First-principles data

CH₃NH₂ on Si-terminated NiSi₂(111) by detailed balance with unit sticking on RPBE//rev-vdW-DF2 (remark: the same calculation in rev-vdW-DF2 missed its lab check on binding energies) => desorption rate constant at 200 °C, log10(k/s⁻¹) 12.2, desorption rate constant at 300 °C, log10(k/s⁻¹) 12.9, desorption rate constant at 400 °C, log10(k/s⁻¹) 13.4
hexagonal dinickel phosphide, r2SCAN structure by DFT (PBEsol) => specific Sharvin conductance, (0001) plane 0.686 ×10¹⁵ S/m², specific Sharvin conductance, (101̄0) plane 0.650 ×10¹⁵ S/m², specific Sharvin conductance, (112̄0) plane 0.666 ×10¹⁵ S/m², specific Sharvin conductance, (101̄1) plane 0.655 ×10¹⁵ S/m²
the aqueous cleavage of the Si-N bond of SiH2(NH2)-NHSiH3 (a cluster model of hydrogen-rich nitride or polysilazane) by HF2⁻, 3 further explicit waters, etchant at 1 mol/L, associative path by LC-ωPBE-D3(BJ)/SMD//B3LYP-D4 (remark: this method missed its lab check) => ΔG(INT3, adduct) vs. separated reactants at 25 °C -3.6 kJ/mol, Gibbs free energy of the product complex relative to the separated reactants at 25 °C -41.1 kJ/mol
O at the Σ5 (310)[001] symmetric tilt grain boundary in fcc Cu, interstitial, 1.24 solute atoms per nm² by LAK + Landauer transport (remark: the same calculation in r2SCAN missed its lab check on pure metals' clean boundaries) => ΔRA relative to the clean boundary 0.155 fΩ m², Sharvin-corrected specific resistance 0.313 fΩ m², mean reflection coefficient for electrons 26.3 %, areal Landauer conductance 0.8414 ×10¹⁵ S/m²
reaction H2* + F* → HF* + H* on Si/Ti-terminated C54-TiSi2(131) (axes a < b < c) by rev-vdW-DF2 (remark: this method missed its lab check) => activation barrier from reactants adsorbed at infinite separation 1.51 eV
NiSi(010) (clean surface, Pnma indexing, b = shortest axis), surface Ni atom (bonded to H and 5 Si, and to Ge of the adsorbate; 0.2 Å above the adsorbate-free surface's top heavy atom) beside intact adsorbed GeH4, coverage 0.89 per nm² by r2SCAN on r2SCAN+rVV10 geometries (remark: the thin slab distorts; the surface is metastable, as it has a lower form; partly dissociated, with a bond stretched by over 18%; at best metastable, as a reacted form is lower) => Bader charge on Ni in the ground state -0.14 e, Bader charge on Ni in the core-hole state, including the charge of the hole 0.16 e
the fifth intermediate in the aqueous cleavage of the Si-N bond of Si(NH2)2F-NHSiH3 (a cluster model of silicon nitride) by HF, 4 further explicit waters, etchant at 1 mol/L, associative path; at this point: adduct by ωB97M-V/SMD//B3LYP-D4 => WBI of the Si–N bond to the leaving group 0.39, intrinsic atomic orbital partial charge on the central silicon atom 1.84 e, IAO charge q(N) of the leaving atom -0.93 e, Wiberg bond order of the new Si–O bond 0.77
Ge(100)(2×1) with two F atoms per dimer (one on each Ge), etch step (*Ge)GeF3 + HF(g) → *GeH + GeF4(g) (HF breaking the last Ge-Ge back bond; once the site has reacted with 2 F2), 1.28 nm² cell by HSE06-D3(BJ)//r2SCAN+rVV10 (remark: its k-points omit Γ, so the gap may be too wide; may include the relief of strain in an etched pit) => calculated E_LUMO − E_HOMO of the reacted thin slab (surface states counted, any gas product removed) 1.85 eV, E_HOMO − E_vac of the slab (after the step, any gaseous product desorbed) -7.60 eV, bottom of the slab's unoccupied states relative to vacuum at the end of the step, with any evolved gas removed -5.76 eV
IrF₆(ads) → IrF₅(ads) + F(ads) on Ir(111) at a NH precoverage of 5.8 nm⁻², 1.03 nm² cell by harmonic transition-state theory on RPBE//rev-vdW-DF2 (remark: the layer rearranges into a higher form than its reference, and a lower one may exist; may be too fast, as any rise to the separated fragments isn't counted) => log10 of the rate constant of the forward reaction in s⁻¹ at 200 °C 4.3, log10 of the rate constant of the forward reaction in s⁻¹ at 300 °C 5.7, log10 of the rate constant of the forward reaction in s⁻¹ at 400 °C 6.7, log10 of the reactive sticking probability at 300 °C, assuming no blocking by the layer 0.0
gas-phase reaction MoOCl3 + NH3 → MoOCl2(NH2) + HCl by transition-state theory on ωB97M(2)//PBE0-D3(BJ) (remark: not checked against measurements; the saddle lies below the separated products; the barrier from the reactants' complex may be much higher) => lg(k′/s⁻¹) at 200 °C and 100 Pa coreactant partial pressure, pseudo-first-order -2.0, lg(k′/s⁻¹) at 300 °C and 100 Pa coreactant partial pressure, pseudo-first-order -1.2, lg(k′/s⁻¹) at 400 °C and 100 Pa coreactant partial pressure, pseudo-first-order -0.6
Co on Se's site in free-standing monolayer 2H-MoSe2 by hybrid DFT (HSE06) (remark: such sites, shapes and spins missed their lab check) => total magnetic moment (spin only) in charge state +1 2 μB, shortest Co–Mo interatomic distance at charge +1 2.63 Å, Co Bader charge, charge state +1 0.28 e, shortest Co–Mo interatomic distance at charge 0 2.55 Å, Co Bader charge, charge state 0 0.28 e, shortest Co–Mo interatomic distance at charge -1 2.54 Å
aluminum nitride [P6₃mc], N primary knock-on atom (PKA), wurtzite structure, bonded to 4 Al, 192-atom cell at 0 K, kicked along [0.19 0.81 -1 0.17], 14° from pointing at a bonded neighbour, on a line that passes 0.4 Å from the Al atom 1.8 Å ahead by r2SCAN molecular dynamics (remark: not checked against measurements) => displacement threshold energy Ed for creating a stable defect of any kind 59.0 eV, threshold displacement energy for Frenkel pair formation (not necessarily involving the struck atom) 59.0 eV
β-Si₃N₄(0001) with surface densities of 6.0 NH₂/nm² and 6.0 NH/nm², etch step (*N)2(*NH)SiF + H2O(g) → (*N)2SiF(OH)···*NH2 (H2O adding across the Si-N back bond (to *NH)), 1.50 nm² cell by r2SCAN+rVV10 => TS Bader partial charge on the reacting Si atom 3.25 e, TS Bader partial charge on the reacting N atom -1.93 e, TS Bader partial charge on the reacting O atom -1.36 e, TS Bader partial charge on the reacting H atom 0.57 e
dried a-SiO₂ with strained, exposed Si sites and 1.4 free OH/nm², reaction MoCl5 → MoCl4* + Cl* at a full inhibitor layer of (dimethylamino)trimethylsilane (bound by SiMe3(NMe2) → SiC3H9* + C2H6N*; 0.7 per nm²), 1.45 nm² cell, gas at 10 Pa by transition-state theory on r2SCAN+rVV10 (remark: not checked against measurements; one patch of a glass that a learned potential made; the product can fall back, so it assumes a further step that takes 1 s; the slab has a lower form; with estimated vibrations) => log10 of the site-normalised net rate (s⁻¹) at 250 °C, parallel reactions not considered -2.9, log10 of the site-normalised net rate (s⁻¹) at 400 °C, parallel reactions not considered -4.4, log10 of the site-normalised net rate (s⁻¹) at 550 °C, parallel reactions not considered -6.0
amorphous In-Ga-Zn oxide (In:Ga:Zn = 1:2:1), In atom (neighbours O at 2.03, 2.10, 2.13, 2.23 and 2.31 Å; nearest metal Ga at 2.86 Å; 4.9 Å from the defect) at an O vacancy holding one H (charge 0; as H on metal; the missing O was bonded to 1 In and 2 Ga; nearest metals Ga at 1.9 Å, In at 2.1 Å, Ga at 2.6 Å, Zn at 2.7 Å and In at 3.3 Å) by LAK on r2SCAN geometries (remark: not checked against measurements; a learned potential made the glass; the isotropic part lacks core polarization; this form is never the stable one in HSE06) => ¹¹⁵In isotropic hyperfine coupling constant 68.6 MHz, principal ¹¹⁵In hyperfine coupling constant of least magnitude 64.5 MHz, ¹¹⁵In hyperfine coupling tensor principal component (intermediate in magnitude) 65.3 MHz, ¹¹⁵In A-tensor principal value (largest by absolute value) 75.9 MHz
amorphous In-Ga-Zn-O (In:Ga:Zn = 3:1:1), In atom (bonded to 5 O and 1 H; to 6 O without the defect; 2.29 Å from the defect) at an O vacancy holding one H (charge +1; as H on metal; the missing O was bonded to 3 In and 1 Ga; nearest metals Ga at 2.0 Å, In at 2.3 Å, In at 2.4 Å, In at 2.5 Å and In at 2.9 Å) by DFT (r2SCAN) (remark: not checked against measurements; a learned potential made the glass; without the cell's charged background, about 0.2 eV higher per unit of positive charge; with the core hole its sign may differ) => initial-state ΔBE(In 1s) vs. the In mean in the defect-free film 0.14 eV, initial-state indium 1s core-electron binding energy minus that of the same atom without the defect 0.30 eV
gas-phase formation of SiF₃N(CH₃)₂ and SiH₃F from SiF₄ and SiH₃N(CH₃)₂ via ligand exchange by PW6B95-D3(BJ)//ωB97X-D3(BJ) (remark: not checked against measurements) => activation enthalpy ΔH‡ at 298 K for the singlet pathway from isolated reactants 33.4 kJ/mol
dissociative ionization of gaseous CF₃O into COF₂ + F⁺ + 2 e⁻ by electron impact, parent molecule: trifluoromethoxy radical by B2GP-PLYP-D3(BJ)//ωB97X-D3(BJ) (remark: not checked against measurements) => thermodynamic energy threshold E_thr at 0 K 18.32 eV
4-atom In cluster on Ru(0001), with a full layer of H in fcc hollows, lowest form found, unreacted with the surface by DFT (PBEsol) (remark: the same calculation in r2SCAN+rVV10 missed its lab check) => per-atom dissociation energy of the supported cluster into isolated adatoms 0.08 eV, adatom detachment energy (one atom, final state an isolated adatom) 0.09 eV, cohesive energy per atom of the adsorbed cluster, including its bonding to the surface, vs. free atoms (positive = bound) 2.64 eV, energy to split into supported clusters of 2 and 2 atoms 0.19 eV
Se(NH₂) + NH₂ dissociation channel of the isolated Se(NH₂)₂ molecule by CCSD(T)//ωB97X-D3(BJ) (remark: not checked against measurements) => bond dissociation energy (BDE) at 0 K 2.33 eV
Fe(C₃H₂O₄)(H₂O)₄⁺ (aq), octahedral, sextet, ligand bound by 2 carboxyl O; ligand, in any protonation state: malonate by ωB97M-V/SMD//B3LYP-D4 with 12 explicit outer waters => summed IAO partial charge of the outer waters 0.52 e
InAl7N8 [Cm], interstitial B, an ordered alloy by DD-RSH-CAM (remark: a lower state may be missing; this method missed its lab check) => trap level Et − Ev (0/-1) 4.76 eV, trap depth Ec − Et (0/-1) 0.46 eV
BCl3 adsorbed on amorphous Al2O3 with 7.2 F per nm², coverage 0.90 per nm², reacted: split into BCl2 (on O) and Cl (on Al), 1 B-Cl bond opened by ωB97M-V//r2SCAN+rVV10 (remark: not checked against measurements; one small patch, and a learned potential made the glass; the surface is metastable, as it has a lower form; other products may be lower) => energy change on reactive adsorption of the gas-phase molecule (negative if exothermic) -2.12 eV
amorphous In-Ga-Zn-O (In:Ga:Zn = 1:1:2), nearest metal to an H on metal at an O vacancy holding one H (charge -1; with two electrons trapped on metals) by HSE06 on r2SCAN geometries (remark: such values missed their lab check; a learned potential made the glass; most sites may ionize in a larger cell; some sites include a lasting rearrangement of the glass; most sites are probably less stable than at charge +1) => mean absolute ⁷¹Ga quadrupolar coupling constant C_Q over 5 sites where that atom is Ga 13.5 MHz, min abs(C_Q) of ⁷¹Ga for 5 sites with Ga as that atom 3.8 MHz, upper end of the range of unsigned ⁷¹Ga quadrupole couplings C_Q at 5 such gallium sites 23.5 MHz, std. dev. (1σ) of abs(C_Q) for ⁷¹Ga over 5 sites where the atom is Ga 7.0 MHz